According to r²SCAN, an O atom (bonded to 2 In and 2 Ga at 1.88 to 2.61 Å) in a-InGaZnO (In:Ga:Zn = 2:3:1) (pristine, quenched model 7) (remark: such values missed their lab check; a learned potential made the glass) has a NQCC C_Q for ¹⁷O of 4.58 MHz and an electric field gradient asymmetry parameter of 0.53. At the r2SCAN ΔSCF level, Be on Si's site next to Cl on C's site in 4H-SiC (space group P63mc) (4H polytype, charge +1, on the C site with 4 Si at 1.89 Å and the Si site with 4 C at 1.89 to 1.90 Å, atom: Be with 3 C at 1.80 to 1.81 Å and 1 Cl at 2.25 Å, part of the defect) (remark: such values missed their lab check, which had only other elements) shows a Be 1s core-level binding energy shift relative to substitutional Be on the Si site in charge state -2 of 1.83 eV. According to HSE06 band edges on the r2SCAN+rVV10 line-up, a shorted capacitor of wurtzite ZnO (0001) between Zr(0001) electrodes (8 cation planes thick, hcp Zr strained to fit the film, single domain) (remark: this method missed its lab check; an interface reacted; sensitive to the k-mesh; a band edge is near the Fermi level in r2SCAN+rVV10, so carriers may spill into the film) has an n-type Schottky barrier with polarisation pointing away from the interface of 0.26 eV, a φBn at the interface where P points from the film into the electrode of 0.17 eV, a p-type Schottky barrier with polarisation pointing away from the interface of 2.29 eV and a hole barrier Φh at the interface with positive bound polarization charge of 2.38 eV. At the harmonic transition-state theory on optB88-vdW//rev-vdW-DF2 level, dissociation of adsorbed HF into F and H on the mixed Al/Ir-terminated (110) surface of IrAl at a precoverage of 11.7 F per nm² (A = 1.02 nm²) (remark: the same calculation in rev-vdW-DF2 missed its lab check on clean surfaces' barriers; the layer has a lower arrangement that the search missed; the surface itself rearranges; counts from the reactant's rearranged layer; the top may be too high, as its layer is in a higher form than the reactant's; may include a further rebuilding of the surface; any barrier to entering the layer is left out) shows a log10 of the reactive sticking probability at 300 °C, assuming no blocking by the layer of -2.9. According to r²SCAN, a •N≡Ga3 dangling bond with an added F, near the interface of Si3N4 on polar-face GaN (1.1 Å deep in GaN, interface 2, N-face (000-1) GaN/Si3N4) (remark: one site in one model; the site was built around H, so may be tight; a lower structure may be missing; a nearby site is lower; a lower state of another sort isn't counted; not checked against measurements) has a F binding energy (positive if bound) relative to interstitial F 4.9 Å into GaN, Fermi level at the GaN VBM of 2.14 eV. At the r2SCAN ΔSCF on r2SCAN+rVV10 geometries level, a surface Hf atom (bonded to 6 O; 0.8 Å below the adsorbate-free surface's top heavy atom) beside intact adsorbed Si2H6 on bare monoclinic HfO2(001) (coverage 0.95 per nm²) (remark: its lab check passed, but had no case like this; the surface is metastable, as it has a lower form; at best metastable, as a reacted form is lower; a bond of the surface opens; less sure for a transition metal in a compound) shows an EB(Hf 4f7/2) − EB(substrate Hf 4f7/2) of 0.09 eV, a Hf 4f7/2 initial-state shift vs. the substrate line of -0.04 eV and a screening component of the substrate-referenced hafnium 4f7/2 binding-energy shift of 0.13 eV. At the LAK on r2SCAN geometries level, a Ga atom (bonded to 5 O; 3.37 Å from the defect) at an O vacancy with one H 2.2 Å away (charge -1; as H on metal; the missing O was bonded to 1 In, 1 Ga and 2 Zn; the metals nearest to the vacant site are Ga at 1.7 Å, Zn at 1.8 Å, Zn at 2.3 Å, In at 2.4 Å and Zn at 2.9 Å) in a-InGaZnO4 obtained at a quenching rate of 3 K ps⁻¹ (remark: such values missed their lab check; a learned potential made the glass; metals trap two of the electrons, and in HSE06 such forms are almost never as stable as charge +1) shows a ⁷¹Ga quadrupolar coupling constant C_Q of -5.2 MHz. According to RPBE//rev-vdW-DF2, the reaction IrF* → Ir* + F* on Ir(100) (remark: this method puts whole depositions too far uphill) has a ΔE of reaction with adsorbates at infinite separation of 1.21 eV. According to transition-state theory on r2SCAN+rVV10, a single Sn adatom at a close-packed step of Pt(100) (remark: this method missed its lab check on barriers; the program warned about an electronic state; the prefactor is assumed, and may be tenfold off) has a frequency per pathway of exchange descent at the step edge at 25 °C of 3.2e-05 s⁻¹, a frequency per pathway of exchange descent at the step edge at 100 °C of 0.080 s⁻¹, a frequency per pathway of exchange descent at the step edge at 250 °C of 600 s⁻¹ and a frequency per pathway of exchange descent at the step edge at 400 °C of 84000 s⁻¹. According to r2SCAN on HSE06 geometries, the complex formed by a substitutional germanium impurity at the zirconium site and a substitutional niobium impurity at the zirconium site (Ge_Zr–Nb_Zr) in baddeleyite (zirconia) (charge 0, spin 1/2, about C1 symmetry, nucleus: O with 1 Ge at 1.84 Å and 2 Zr at 2.12 to 2.16 Å, 1.84 Å from the atom with the most spin) (remark: this charge is never the stable one; in a test radical the isotropic part was over 25% off the all-electron value) has an isotropic hyperfine parameter a for ¹⁷O of -66.9 MHz and an electron–nuclear dipolar coupling constant T for ¹⁷O (A∥ = A_iso + 2T) of -13.2 MHz. At the r2SCAN+rVV10//rev-vdW-DF2 level, the reaction Ni(acac)2* → Ni(acac)* + acac* on Ni/Si-terminated NiSi(111) precovered with 2.6 H per nm² (1.54 nm² cell, acac: acetylacetonate) (remark: the same calculation in rev-vdW-DF2 missed its lab check on clean surfaces' barriers; the layer rearranges into a higher form than its reference, and a lower one may exist; the path may rise further; only an estimate, as no saddle converged; DFT didn't follow the whole path) shows a reaction barrier measured from the adsorbed reactant of 0.24 eV and a saddle-point energy with respect to the gaseous reactant of -2.49 eV. According to optB88-vdW//rev-vdW-DF2, the reaction Al(CH3CH(CH2)CH3)Cl* → Al(CH3CH(CH2)CH3)* + Cl* on Al/Ru-terminated RuAl(110) (remark: this method puts whole depositions too far uphill) has a ΔE of reaction with adsorbates at infinite separation of 0.11 eV. At the LAK on r2SCAN geometries level, a Ga atom (bonded to 4 O; 3.85 Å from the defect) at an O vacancy (charge 0; the missing O was bonded to 4 Ga; nearest metals Ga at 2.0 Å, Ga at 2.1 Å, Ga at 2.3 Å, Ga at 2.3 Å and Ga at 3.1 Å) in Ga2O3 (amorphous) (remark: such values missed their lab check; a learned potential made the glass) shows a ⁷¹Ga quadrupolar coupling constant C_Q of 18.9 MHz. According to r2SCAN+rVV10, a single W adatom on Ru(0001) with Au in a quarter of its top layer (remark: not checked against measurements; the slab's magnetism may be an artefact; the added element's arrangement is assumed) has a lowest hopping diffusion barrier of 2.173 eV. According to r²SCAN, Al substituted for Si at the coincidence interface of tetragonal MoSi2(110) and the O-terminated α-quartz SiO2(0001) surface (preferred site, area per solute 1.59 nm², surface cell ratio 9:7, relative rotation 19°, residual SiO2 strain 4.4% / 4%) (remark: an idealized interface, with no sites tried inside the SiO2; the partner has distorted) has a distance from the Al solute to the nearest O atom of 1.70 Å, a Bader charge of solute Al of 1.99 e and an Al solute Voronoi volume of 15.8 Å^3. At the r2SCAN+rVV10 level, a substrate-free TiO2 film (tetragonal rutile, P42/mnm) with (110) orientation and 6 layers of cations (2×1 in-plane supercell, bare slab, 1 Ca replacing Ti plus 1 O vacancy in a 38 Å² cell, dopants in the topmost cation layer) (remark: not checked against measurements) shows a mean bond-vector displacement upon doping in cation plane 1 from the face nearest the dopants of 1.12 Å, a mean bond-vector displacement upon doping in cation plane 2 from the face nearest the dopants of 0.17 Å, a mean bond-vector displacement upon doping in cation plane 3 from the face nearest the dopants of 0.06 Å, a mean bond-vector displacement upon doping in cation plane 4 from the face nearest the dopants of 0.03 Å, a mean bond-vector displacement upon doping in cation plane 5 from the face nearest the dopants of 0.02 Å and a mean bond-vector displacement upon doping in cation plane 6 from the face nearest the dopants of 0.01 Å.